Simulation summary

| formula | space group | system | functional | remark | result |
|---|---|---|---|---|---|
| Li10Zn4O9 | P42/nmc, #137 | at 300 K | DFT-r2SCAN | - | cubic-to-harmonic force ratio in percent at classical thermal displacements 24; % of heat-carrying phonon scattering from 4ph processes 5; off-diagonal contribution to lattice thermal conductivity in percent 12 |
| beta-K2Te2 | P63/mmc | - | r²SCAN+rVV10 | without LO-TO splitting | maximum zone-center phonon frequency (no LO-TO splitting) 175 cm^-1 |
| BaFeF4 | Cmc21, #36 | - | r²SCAN+U | - | spontaneous polarisation 11.2 μC cm⁻²; upper limit of the energy barrier to polarisation reversal 23.4 meV/atom |
| K2PrCl5 | Pnma, #62 | at 300 K | r²SCAN+rVV10 | - | cubic-to-harmonic force ratio in percent at classical thermal displacements 25; % of heat-carrying phonon scattering from 4ph processes 11; off-diagonal contribution to lattice thermal conductivity in percent 31 |
| Y2ScIn3Se6 | C2/m, #12 | - | r²SCAN+rVV10 | - | 1D u_rms(Y) at 0 K 0.041 Å; 1D u_rms(Sc) at 0 K 0.049 Å; 1D u_rms(In) at 0 K 0.057 Å; 1D u_rms(Se) at 0 K 0.045 Å |
| RbK2IrH6 | Fm-3m, #225 | - | DFT-r2SCAN | has imaginary modes | largest imaginary phonon frequency -137 cm^-1; max. phonon frequency 2145 cm^-1 |
| CaAuAs | P63/mmc, #194 | - | r²SCAN with spin–orbit coupling | The undoped crystal's own electrons and holes change the coefficient by 10 μV/K or more up to 10²⁰ per cm³ at 300 K, up to 10²⁰ at 600 K and up to 10²⁰ at 900 K, and the second set's often at heavier doping and lower temperature too. Those values hang on the overlap, and on giving electrons and holes the same relaxation time. r2SCAN can close a real gap | undoped thermopower at 300 K with ∇T along a 30 uV/K; undoped thermopower at 600 K with ∇T along a 17 uV/K; undoped thermopower at 900 K with ∇T along a 5 uV/K; c-axis Seebeck coefficient αc (undoped, T = 300 K) 14 uV/K; c-axis Seebeck coefficient αc (undoped, T = 600 K) 26 uV/K; c-axis Seebeck coefficient αc (undoped, T = 900 K) 14 uV/K |
| L12 ScIr3 | Pm-3m | - | DFT-r2SCAN | - | ρ(300 K) 21.0 μΩ·cm |
| Bi4SnTe7 | P-3m1, #164 | - | r²SCAN+rVV10 | - | percent expansion of the a axis for 1% volume expansion 0.19; percent change in lattice parameter c per 1% change in volume 0.62 |
| KZnP | P63/mmc, #194 | - | DFT-r2SCAN | - | formation energy -0.59 eV atom⁻¹ |
| BaAg2SiTe2Se2 | C2, #5 | - | r²SCAN with spin–orbit coupling | The undoped crystal's own electrons and holes change the coefficient by 10 μV/K or more up to 10¹⁸ per cm³ at 600 K and up to 10¹⁹ at 900 K, and the second set's often at heavier doping and lower temperature too. Those values hang on the gap, and on giving electrons and holes the same relaxation time. r2SCAN usually makes a gap too narrow. HSE06 gives these bands a gap of 0.93 eV | lowest principal conductivity over scattering time at 300 K without doping 2.9e-05 ×10¹⁸ per Ω m s; lowest principal conductivity over scattering time at 600 K without doping 0.013 ×10¹⁸ per Ω m s; lowest principal conductivity over scattering time at 900 K without doping 0.13 ×10¹⁸ per Ω m s |
| MgMn2F6 | P42/mnm, #136 | - | r²SCAN+U | - | rms displacement of Mg along c at 298 K 0.078 Å; Mg RMS displacement ⊥ c at 298 K 0.088 Å; rms displacement of Mn along c at 298 K 0.079 Å; Mn RMS displacement ⊥ c at 298 K 0.094 Å; rms displacement of F along c at 298 K 0.097 Å; F RMS displacement ⊥ c at 298 K 0.118 Å |